{"formula": "trigonal Ge5Pb", "sg": "P3m1", "xc": "MACE-MPA-0 (machine-learned potential)", "lowest Γ-point phonon frequency excluding acoustic modes (imaginary reported as negative) [1/cm]": 39.05}